Computed values

| formula | space group | case | functional | remark | result | measured |
|---|---|---|---|---|---|---|
| KBa2SbO | P4/mmm | - | mBJ | - | m<sub>e</sub>* 0.26 m_0 | - |
| AlTaSe4 | P2/c | - | DFT (PBEsol) | - | lowest optical phonon frequency at Γ (imaginary shown as negative) 56.06 1/cm | - |
| lithium indium antimonide LiInSb | P-3m1 | - | DFT (PBEsol) | - | lowest optical phonon frequency at Γ (imaginary shown as negative) 39.92 1/cm | - |
| hexagonal La2O3 | P-3m1 | - | r²SCAN+rVV10 | - | calculated minimum direct band gap 4.287 eV | La2O3 (C-form, Ia-3): optical gap = 5.6 eV (film, onset of strong absorption, UV absorption edge) |
| RbLi₂P | R-3m, #166 | - | sX-LDA | - | calculated band-gap energy 0.77 eV | - |
| Mg<sub>2</sub>WRh<sub>3</sub> intermetallic | P4/mmm | - | MACE-MPA-0 (machine-learned potential) | - | VRH shear modulus G 76.00 GPa; Young's modulus (Voigt–Reuss–Hill average) 193.2 GPa; elastic stiffness constant C<sub>11</sub> 296.5 GPa; elastic stiffness constant C<sub>12</sub> 82.77 GPa; elastic stiffness constant C<sub>13</sub> 104.2 GPa; elastic stiffness constant C<sub>33</sub> 150.3 GPa | - |
| CaPdNiP2 | I-4m2 | +2.4% uniaxial strain along [001] | PET-OMat-S (machine-learned potential) | - | E(ε) − E(0) 3.930 meV/atom; uniaxial tensile stress (negative in compression) 3.298 GPa | - |
| strontium ruthenium cadmium hydride SrRuCdH<sub>6</sub> | Cm | - | DFT (PBEsol) | doubtful: it relaxed to a cell whose proportions differ from the given one's by over 8% | static relative permittivity 15.0 | - |